Computed values

Crystal  Space group  Functional  Electronic density of states near the Fermi level (within about 0.4 eV) [states/eV per atom]
Cu3NiLa3  P-1  PBEsol  0.758